Simulation summary

Calculations on a surface Hf atom (bonded to 3 O and 4 F, and to C of the adsorbate; 2.2 Å below the adsorbate-free surface's top heavy atom) beside intact adsorbed AlEt3 on fluorinated monoclinic HfO2(-111) surface (18.3 F/nm²) (areal coverage of 0.76 per square nanometer) with HSE06 ΔSCF on r2SCAN+rVV10 geometries (remark: its lab check passed, but had no case like this; the surface is metastable, as it has a lower form; partly dissociated, with a bond stretched by over 18%; its calibration, in a metal, may not carry over; a bond of the surface opens; less sure, as electrons probably drifted into a level that the hole pulls down; less sure for a transition metal in a compound) yield a Hf 4f7/2 BE (vs. E_vac of the adsorbate-free surface, one-point calibration to experiment) of 24.44 eV.